α-cristobalite SiO2(101) with 4.9 Q³ silanols/nm², C atom (in C12H16HfN; bonded to 3 C and Hf; one of 2 alike) of the adsorbed product of the step O-Hf(MeCp)2(OMe)* + NH3 → O-Hf(MeCp)2(NH2)* + MeOH (earlier: Hf(MeCp)2Me(OMe) binds at O-H and loses Me as CH4), adsorbed at a surface density of 0.61 × 10¹⁴ per cm² by PBEsol ΔSCF on r2SCAN+rVV10 geometries (remark: not checked against measurements; the product may have lower forms) => core-level C 1s binding-energy shift (relative to C bonded to 3 C and Hf in gaseous Hf(MeCp)2Me(OMe)) 0.45 eV